1. gas-phase reaction [Sr(OMe)2]2 → 2 Sr(OMe)2: a collision-limit estimate on ωB97M-V//PBE0-D3(BJ) (remark: not checked against measurements) upper-bound log10 k(p→∞) at 200 °C, with k in s⁻¹ -6.3, upper-bound log10 k(p→∞) at 300 °C, with k in s⁻¹ -1.7, upper-bound log10 k(p→∞) at 400 °C, with k in s⁻¹ 1.5
2. gas-phase reaction YCl3(PMe3) → YCl3 + PMe3: a collision-limit estimate on r2SCAN-D4//PBE0-D3(BJ) (remark: not checked against measurements) upper-bound log10 k(p→∞) at 200 °C, with k in s⁻¹ 2.3, upper-bound log10 k(p→∞) at 300 °C, with k in s⁻¹ 5.1, upper-bound log10 k(p→∞) at 400 °C, with k in s⁻¹ 7.0
3. gas-phase reaction Ga(OH)3 → Ga(OH)2 + OH: a collision-limit estimate on CCSD(T)//PBE0-D3(BJ) (remark: not checked against measurements) upper-bound log10 k(p→∞) at 200 °C, with k in s⁻¹ -29.5, upper-bound log10 k(p→∞) at 300 °C, with k in s⁻¹ -21.2, upper-bound log10 k(p→∞) at 400 °C, with k in s⁻¹ -15.4
4. the gas-phase reaction Ta(NEt)(OtBu)3 → Ta(NEt)(OtBu)2 + OtBu: a collision-limit estimate on ωB97M(2)//PBE0-D3(BJ) (remark: not checked against measurements) upper-bound log10 k(p→∞) at 200 °C, with k in s⁻¹ -33.3, upper-bound log10 k(p→∞) at 300 °C, with k in s⁻¹ -23.7, upper-bound log10 k(p→∞) at 400 °C, with k in s⁻¹ -17.0
5. the gas-phase reaction GaMe2(OSiH3) → GaMe2 + OSiH3: a collision-limit estimate on ωB97M(2)//PBE0-D3(BJ) (remark: not checked against measurements) upper-bound log10 k(p→∞) at 200 °C, with k in s⁻¹ -35.3, upper-bound log10 k(p→∞) at 300 °C, with k in s⁻¹ -25.9, upper-bound log10 k(p→∞) at 400 °C, with k in s⁻¹ -19.3
6. gas-phase reaction GaMeCl2 → GaCl2 + Me: a collision-limit estimate on CCSD(T)//PBE0-D3(BJ) (remark: not checked against measurements) upper-bound log10 k(p→∞) at 200 °C, with k in s⁻¹ -17.5, upper-bound log10 k(p→∞) at 300 °C, with k in s⁻¹ -11.3, upper-bound log10 k(p→∞) at 400 °C, with k in s⁻¹ -7.0
7. gas-phase reaction HfCp2(NH2)2 → HfCp2(NH2) + NH2: a collision-limit estimate on PBE0-D3(BJ) (remark: not checked against measurements) upper-bound log10 k(p→∞) at 200 °C, with k in s⁻¹ -20.1, upper-bound log10 k(p→∞) at 300 °C, with k in s⁻¹ -13.5, upper-bound log10 k(p→∞) at 400 °C, with k in s⁻¹ -8.9
8. gas-phase reaction Fe(chd)(CO)3 → Fe(CO)3 + chd, chd: 1,3-cyclohexadiene: a collision-limit estimate on ωB97M-V//PBE0-D3(BJ) (remark: not checked against measurements; unsure, as CCSD(T) disagrees) upper-bound log10 k(p→∞) at 200 °C, with k in s⁻¹ -3.7, upper-bound log10 k(p→∞) at 300 °C, with k in s⁻¹ 0.7, upper-bound log10 k(p→∞) at 400 °C, with k in s⁻¹ 3.8
9. gas-phase reaction W(NtBu)2F2 → W(NtBu)2F + F: a collision-limit estimate on ωB97M-V//PBE0-D3(BJ) (remark: not checked against measurements) upper-bound log10 k(p→∞) at 200 °C, with k in s⁻¹ -43.4, upper-bound log10 k(p→∞) at 300 °C, with k in s⁻¹ -32.6, upper-bound log10 k(p→∞) at 400 °C, with k in s⁻¹ -25.0
10. gas-phase reaction AuMe3(vtms) → AuMe3 + SiMe3(vinyl), vtms: vinyltrimethylsilane: a collision-limit estimate on ωB97M-V//PBE0-D3(BJ) (remark: not checked against measurements) upper-bound log10 k(p→∞) at 200 °C, with k in s⁻¹ 10.3, upper-bound log10 k(p→∞) at 300 °C, with k in s⁻¹ 12.0, upper-bound log10 k(p→∞) at 400 °C, with k in s⁻¹ 13.1
11. the gas-phase reaction Ni(PF3)4 → Ni(PF3)3 + PF3: a collision-limit estimate on ωB97M(2)//PBE0-D3(BJ) (remark: not checked against measurements) upper-bound log10 k(p→∞) at 200 °C, with k in s⁻¹ 0.7, upper-bound log10 k(p→∞) at 300 °C, with k in s⁻¹ 4.3, upper-bound log10 k(p→∞) at 400 °C, with k in s⁻¹ 6.8
12. gas-phase reaction AlMe2(NHtBu) → AlMe2 + NHtBu: a collision-limit estimate on r2SCAN-D4//PBE0-D3(BJ) (remark: not checked against measurements) upper-bound log10 k(p→∞) at 200 °C, with k in s⁻¹ -24.3, upper-bound log10 k(p→∞) at 300 °C, with k in s⁻¹ -16.6, upper-bound log10 k(p→∞) at 400 °C, with k in s⁻¹ -11.1